Simulation summary

At the r2SCAN level, Al on Ti's site in a stack of amorphous HfO2 between TiN(111) electrodes with 5.2 more O per nm² (in the electrode's outer plane at interface 1, at a site bonded to 3 N + 3 O, 8.6×10¹³ per cm²) (remark: one site in one model; the oxide holds a little charge at the Fermi level; only its sign was checked against measurements) shows a ΔΦ$_{B}$,n (> 0 when the effective work function increases) of -0.03 eV.

At the r2SCAN level, Cl on O's site in a stack of amorphous HfO2 between Pt(111) electrodes (2.1 Å from the electrode's outer plane at interface 1, at a site bonded to 2 Hf + 1 Pt, 9.9×10¹³ per cm²) (remark: one site in one model; includes another atom's leaving its site; includes a wider rearrangement of the stack; another form of the defect shifts it differently; only its sign was checked against measurements) shows a ΔΦ$_{B}$,n (> 0 when the effective work function increases) of -0.43 eV.

According to r2SCAN, H on O's site in a stack of orthorhombic Hf0.5Zr0.5O2 between W(001) electrodes with 6.0 more O per nm² (interface 1, 1.2 Å from the electrode's outermost plane, site bonded to 1 W and 2 Zr, 7.5×10¹³ /cm²) (remark: one site in one model; the defect moves or rebonds away from this site; includes another atom's leaving its site; includes a wider rearrangement of the stack; only its sign was checked against measurements) has a ΔΦ$_{B}$,n (> 0 when the effective work function increases) of -0.07 eV.

According to HSE06, an O vacancy in a stack of monoclinic HfO2(001) between TaN(001) electrodes (1.9 Å from the electrode's outer plane at interface 2, at a site bonded to 2 Hf + 1 Ta, 7.5×10¹³ per cm²) (remark: one site in one model; includes another atom's leaving its site; only its sign was checked against measurements) has a ΔΦ$_{B}$,n (> 0 when the effective work function increases) of -0.08 eV.

At the HSE06 level, F on N's site in a stack of monoclinic ZrO2(010) between TiN(001) electrodes with 5.5 more O per nm² (in the electrode's outer plane at interface 1, at a site bonded to 5 Ti, 9.2×10¹³ per cm²) (remark: one site in one model; only its sign was checked against measurements) shows a ΔΦ$_{B}$,n (> 0 when the effective work function increases) of 0.03 eV.

At the LAK level, Ti_Al point defect in a-Al$_{2}$O$_{3}$ sandwiched by Mo(110) contacts (2.6 Å from the electrode's outer plane at interface 1, at a site bonded to 4 O, 8.9×10¹³ per cm²) (remark: one site in one model; another form of the defect shifts it differently; only its sign was checked against measurements) shows a ΔΦ$_{B}$,n (> 0 when the effective work function increases) of -0.13 eV.

According to r2SCAN, H_O in an MIM capacitor (orthorhombic Hf$_{0.5}$Zr$_{0.5}$O$_{2}$ insulator, TiN(111) electrodes) (interface 1, 0.9 Å from the electrode's outermost plane, site bonded to 3 Ti and 1 Zr, 6.3×10¹³ /cm²) (remark: one site in one model; the oxide holds a little charge at the Fermi level; only its sign was checked against measurements) has a ΔΦ$_{B}$,n (> 0 when the effective work function increases) of 0.02 eV.

At the r2SCAN level, interstitial C in a stack of monoclinic HfO$_{2}$(001) sandwiched between Ti$_{3}$AlC(001) electrodes (at an areal concentration of 7.5 × 10¹³ cm⁻² in the electrode's outer atomic plane at interface 1) (remark: one site in one model; only its sign was checked against measurements) shows a ΔΦ$_{B}$,n (> 0 when the effective work function increases) of 0.04 eV.